First-principles data

crystal & symmetry & case & theory & remark & result \\
\hline
Hhfac adsorbed on Ir(211) & - & Hhfac: hexafluoroacetylacetone (enol) & rev-vdW-DF2 & - & ΔE_ZPE upon adsorption -0.01 eV; net atoms-in-molecules (AIM) charge of the adsorbate -0.59 e; ΔΦ upon adsorption (1 adsorbate per 1.82 nm²) 0.16 eV; highest harmonic wavenumber of the adsorbate 3190 cm^-1 \\
gas-phase electron-impact dissociative ionization e + CoHF → CoF⁺ + H + 2e & - & - & PBE0-D3(BJ)//ωB97X-D3(BJ) & not checked against measurements & thermochemical threshold at 0 K 11.52 eV \\
Mo-site Sb in free-standing 2H-MoSe2 single layer & - & - & r²SCAN+rVV10 & a lower bound, as the guest's own compounds aren't counted; not checked against measurements & neutral defect formation energy under Mo-rich conditions, with μ_Sb referenced to solid Sb 4.79 eV; neutral defect formation energy under Se-rich conditions, with μ_Sb referenced to solid Sb 2.74 eV \\
clean (111) surface of platinum & - & tricarbonyl(1,3-cyclohexadiene)ruthenium adsorbed, A = 1.07 nm² per cell & optB88-vdW//r²SCAN+rVV10 & not checked against measurements; its electronic state is in doubt; the adsorbed molecule has a nearly broken bond & ΔE_ads for the molecularly adsorbed state (negative = stable) -2.49 eV \\
interstitial Cu in organosilicate glass (SiCOH) with a CH3/Si ratio of 2/3 & - & most stable site in each amorphous cell, cell-averaged & DD-PBE0 on r²SCAN geometries & not checked against measurements; the glass is a bond-switching model & (+/2+) CTL above the VBM 2.65 eV; (-/+) CTL above the VBM 6.76 eV \\
exposed (100) plane of delta-phase ZnCl2 & - & reaction Zn(N2H4)* + N2H4(g) → Zn(N2H4)2* at a top Zn atom (originally bonded to 4 Cl), surface area of 1.82 nm² per cell & rev-vdW-DF2//r²SCAN+rVV10 & not checked against measurements & ligand-uptake reaction energy -1.33 eV \\
electron-impact ion-pair formation from gas-phase GaH2F giving GaH2⁺ and F⁻ & - & - & PBE0-D3(BJ)//ωB97X-D3(BJ) & not checked against measurements & thermochemical threshold at 0 K 9.34 eV \\
pair of neutral Zr and Ru atoms in vacuum & - & b = 0 trajectory on the lowest electronic state found, as a function of relative translational energy & scalar-relativistic r²SCAN & not checked against measurements & classical turning point at 1000 eV 0.670 angstrom; classical turning point at 3000 eV 0.4753 angstrom \\
Si0.5Ge0.5(100)-(2×1), with one H on each dimer atom & - & O atom (in C4H12HfO4; bonded to C and Hf; O-C 1.40 Å, O-Hf 1.92 Å; one of 2 alike) of reacted Hf(OMe)4 (inserted into a surface Ge-Si bond), coverage 0.82 per nm² & r²SCAN on r²SCAN+rVV10 geometries & one random arrangement of the alloy; other products may be lower & net Bader charge of the oxygen atom in the ground state -1.22 e; net Bader charge of the core-ionized oxygen atom, core-hole charge included -0.70 e; core-hole-induced increase in the adsorbate's Bader electron count (overestimates CT) 0.23; range of initial-state O 1s core-level shifts among like atoms (max − min) 0.05 eV \\
tetragonal Si2 W1 & #139 & C11b structure, uniaxial tension along [110], all other stress components relaxed & DFT (r2SCAN) & - & initial modulus of elasticity 484 GPa \\
gas-phase dissociative ionization e⁻ + CF3C≡CF → C3F3⁺ + F + 2 e⁻ & - & parent molecule: tetrafluoropropyne & r²SCAN-D4//ωB97X-D3(BJ) & - & thermochemical threshold at 0 K 12.79 eV \\
amorphous InGaZnO4 generated with a cooling rate of 3 K/ps & - & O atom (neighbours Zn at 2.04 Å (which has 4 O), Zn at 2.07 Å (5 O), In at 2.13 Å (5 O), In at 2.13 Å (6 O); 2.55 Å from the defect) at interstitial H (charge 0; as H on metal; nearest metals Zn at 1.7 Å, In at 2.4 Å, Ga at 2.5 Å, Ga at 2.6 Å and In at 3.0 Å) & HSE06 on r²SCAN geometries & a learned potential made the glass; this form is never the stable one in HSE06 & isotropic hyperfine interaction constant of the ¹⁷O nucleus -16.7 MHz; ¹⁷O hyperfine principal value (smallest in magnitude) -7.9 MHz; intermediate-magnitude ¹⁷O A-tensor principal component -8.0 MHz; principal ¹⁷O HFCC (largest in magnitude) -34.2 MHz \\
interstitial H in amorphous In-Zn-O with an In/Zn atomic ratio of 2/1 & - & - & HISS & a learned potential made the glass; the activation energy is too high, to judge by measurements & standard deviation over samples of the long-range migration barrier from the deepest site, charge +1 0.22 eV \\
gaseous VCl3(SMe) & - & name: trichloro(methanethiolato)vanadium & ωB97X-D3(BJ) & - & shortest V–Cl bond length (central atom to ligand) 2.134 angstrom; center-to-ligand d_max(V–Cl) 2.139 angstrom; R_V–S 2.142 angstrom; θ_min(Cl–V–Cl) 112 deg; largest angle subtended at V by two Cl atoms 115 deg; minimum Cl-V-S angle 104 deg \\
aqueous germanium–germanium bond oxidation in the Ge(OH)3–GeH3 cluster model of Ge with HO2⁻ as the oxidant & - & stepwise oxidation mechanism, 3 additional explicit waters, etchant concentration 1 mol/L & ωB97M-V/SMD//B3LYP-D4 & this method missed its lab check; probably too high, as this functional overestimates saddles with a long O-O bond; ωB97M-V's barriers for Ge and SiGe are far above those from measured etch rates & ΔG‡ at 25 °C (maximum rise in G from the reactants or any prior minimum) 74.5 kJ/mol; log10(k_Eyring/s⁻¹) per bond at 25 °C with 1 mol/L etchant -0.3; base-10 logarithm of the second-order rate constant per bond in L/(mol·s) from the Eyring equation at 25 °C and infinite dilution -0.3 \\
zinc-blende AlAs & - & strontium replacing aluminum & r²SCAN with HSE06 band edges & this method missed its lab check & highest stable charge q 1 e; lowest stable defect charge state -1 e \\